orthorhombic Al2AuPd in Pmn2_1, No. 31 by r2SCAN => density 9.154 g/cm³, average nearest-neighbor distance ⟨dNN⟩ 2.537 Å, mean separation ⟨d⟩ between gold and its 10 closest neighbors 2.776 Å, mean separation ⟨d⟩ between palladium and its 10 closest neighbors 2.767 Å
tetragonal AlGa2Ru12 in I4/m, No. 87 by r2SCAN => density 11.14 g/cm³, average nearest-neighbor distance ⟨dNN⟩ 2.644 Å, lattice constant a 6.024 Å, unit-cell parameter c 11.33 Å, mean separation ⟨d⟩ between gallium and its 12 closest neighbors 2.700 Å, mean separation ⟨d⟩ between aluminum and its 12 closest neighbors 2.686 Å
tetragonal Ag8BiCa2Sb in P-4m2, No. 115 by r2SCAN => density 8.303 g/cm³, average nearest-neighbor distance ⟨dNN⟩ 2.971 Å, mean separation ⟨d⟩ between bismuth and its 16 closest neighbors 3.355 Å, mean separation ⟨d⟩ between antimony and its 16 closest neighbors 3.344 Å
HfTiSnS6 in Cm by r2SCAN+D3(BJ) => density 4.579 g/cm³, average nearest-neighbor distance ⟨dNN⟩ 2.469 Å, lattice constant a 13.18 Å, b lattice parameter 3.565 Å, unit-cell parameter c 8.614 Å, β (conventional cell) 105.6 degrees
orthorhombic FrLiNaP in Pmn2_1, No. 31 by PBEsol => density 4.149 g/cm³, average nearest-neighbor distance ⟨dNN⟩ 2.958 Å, lattice constant a 4.691 Å, b lattice parameter 7.050 Å, unit-cell parameter c 6.873 Å, mean separation ⟨d⟩ between sodium and its 6 closest neighbors 2.785 Å
orthorhombic Co6P6Ti2Zr in Fmmm, No. 69 by r2SCAN => density 6.602 g/cm³, average nearest-neighbor distance ⟨dNN⟩ 2.294 Å, lattice constant a 5.158 Å, b lattice parameter 9.165 Å, unit-cell parameter c 15.46 Å, mean separation ⟨d⟩ between zirconium and its 16 closest neighbors 2.875 Å
orthorhombic Al8CN4S2Si in Amm2, No. 38 by r2SCAN => density 2.836 g/cm³, average nearest-neighbor distance ⟨dNN⟩ 2.009 Å, lattice constant a 6.830 Å, b lattice parameter 6.758 Å, unit-cell parameter c 9.541 Å, mean separation ⟨d⟩ between carbon and its 4 closest neighbors 1.957 Å
Hf2TiZrO8 in I-4 by r2SCAN => density 7.884 g/cm³, average nearest-neighbor distance ⟨dNN⟩ 1.974 Å, lattice constant a 5.023 Å, unit-cell parameter c 10.42 Å, mean separation ⟨d⟩ between hafnium and its 4 closest neighbors 2.111 Å, mean separation ⟨d⟩ between titanium and its 4 closest neighbors 1.851 Å
monoclinic BiO2S3SbSr2 in Cm, No. 8 by HSE06 => density 5.216 g/cm³, average nearest-neighbor distance ⟨dNN⟩ 2.357 Å, lattice constant a 13.09 Å, b lattice parameter 3.932 Å, unit-cell parameter c 9.540 Å, β (conventional cell) 124.7 degrees
cubic La3N4Sm in Pm-3m, No. 221 by PBEsol => density 7.382 g/cm³, average nearest-neighbor distance ⟨dNN⟩ 2.597 Å, lattice constant a 5.195 Å, mean separation ⟨d⟩ between samarium and its 6 closest neighbors 2.597 Å, mean separation ⟨d⟩ between lanthanum and its 6 closest neighbors 2.597 Å
LaPtSi2 in Cmcm by r2SCAN => density 8.224 g/cm³, average nearest-neighbor distance ⟨dNN⟩ 2.639 Å, lattice constant a 4.364 Å, b lattice parameter 16.90 Å, unit-cell parameter c 4.271 Å, mean separation ⟨d⟩ between silicon and its 3 closest neighbors 2.454 Å
orthorhombic Cd4NbTa5 in Cmmm, No. 65 by r2SCAN => density 12.52 g/cm³, average nearest-neighbor distance ⟨dNN⟩ 2.853 Å, lattice constant a 4.798 Å, b lattice parameter 16.68 Å, unit-cell parameter c 4.798 Å, mean separation ⟨d⟩ between tantalum and its 8 closest neighbors 2.870 Å
monoclinic Al2O5SSi2 in Cm, No. 8 by HSE06 => density 3.144 g/cm³, average nearest-neighbor distance ⟨dNN⟩ 1.753 Å, lattice constant a 4.919 Å, b lattice parameter 8.355 Å, unit-cell parameter c 5.747 Å, β (conventional cell) 96.48 degrees
rhombohedral Co9LuY2 in R-3m, No. 166 by r2SCAN => density 8.449 g/cm³, average nearest-neighbor distance ⟨dNN⟩ 2.494 Å, lattice constant a 5.001 Å, unit-cell parameter c 24.04 Å, mean separation ⟨d⟩ between cobalt and its 6 closest neighbors 2.448 Å
monoclinic HfPt2Se10Zr2 in C2/m, No. 12 by HSE06+D3 => density 6.964 g/cm³, average nearest-neighbor distance ⟨dNN⟩ 2.577 Å, lattice constant a 14.21 Å, b lattice parameter 3.726 Å, unit-cell parameter c 13.87 Å, β (conventional cell) 89.98 degrees
Ba7SrIr2S12 in R32 by r2SCAN => density 5.125 g/cm³, average nearest-neighbor distance ⟨dNN⟩ 2.690 Å, lattice constant a 11.85 Å, unit-cell parameter c 14.54 Å, mean separation ⟨d⟩ between barium and its 6 closest neighbors 3.187 Å, mean separation ⟨d⟩ between strontium and its 6 closest neighbors 2.946 Å
triclinic C6Hf4Nb3W in P1, No. 1 by r2SCAN => density 11.25 g/cm³, average nearest-neighbor distance ⟨dNN⟩ 2.177 Å, lattice constant a 5.617 Å, b lattice parameter 6.351 Å, unit-cell parameter c 6.352 Å, mean separation ⟨d⟩ between tungsten and its 4 closest neighbors 2.139 Å
orthorhombic C4NNa4P3 in Fmm2, No. 42 by r2SCAN => density 1.619 g/cm³, average nearest-neighbor distance ⟨dNN⟩ 1.827 Å, lattice constant a 8.404 Å, b lattice parameter 10.81 Å, unit-cell parameter c 11.16 Å, mean nearest-neighbour distance of N 1.175 Å
tetragonal PbS2Zn in P4/mmm, No. 123 by r2SCAN => density 6.401 g/cm³, average nearest-neighbor distance ⟨dNN⟩ 2.786 Å, mean separation ⟨d⟩ between lead and its 6 closest neighbors 2.795 Å, mean separation ⟨d⟩ between zinc and its 6 closest neighbors 2.795 Å
monoclinic CdCs4H2Sb2Zn in Pm, No. 6 by PBEsol => density 4.449 g/cm³, average nearest-neighbor distance ⟨dNN⟩ 2.543 Å, lattice constant a 7.756 Å, b lattice parameter 4.607 Å, unit-cell parameter c 10.56 Å, β (conventional cell) 109.3 degrees
monoclinic AgCl8Cu in C2, No. 5 by r2SCAN+D3(BJ) => density 2.796 g/cm³, average nearest-neighbor distance ⟨dNN⟩ 2.150 Å, lattice constant a 6.831 Å, unit-cell parameter c 6.306 Å, β (conventional cell) 106.4 degrees, mean separation ⟨d⟩ between silver and its 4 closest neighbors 2.448 Å
orthorhombic MgSeTe7Zn7 in Pmm2, No. 25 by HSE06 => density 5.249 g/cm³, average nearest-neighbor distance ⟨dNN⟩ 2.622 Å, lattice constant a 4.336 Å, b lattice parameter 8.655 Å, unit-cell parameter c 12.26 Å, mean separation ⟨d⟩ between magnesium and its 4 closest neighbors 2.693 Å
InGaTeS in Pm by r2SCAN+D3(BJ) => density 5.040 g/cm³, average nearest-neighbor distance ⟨dNN⟩ 2.522 Å, lattice constant a 6.896 Å, b lattice parameter 3.964 Å, unit-cell parameter c 8.608 Å, β (conventional cell) 105.4 degrees
orthorhombic Au2CuLa in Cmcm, No. 63 by r2SCAN => density 11.48 g/cm³, average nearest-neighbor distance ⟨dNN⟩ 2.827 Å, lattice constant a 6.751 Å, b lattice parameter 11.32 Å, unit-cell parameter c 4.518 Å, mean separation ⟨d⟩ between gold and its 12 closest neighbors 3.122 Å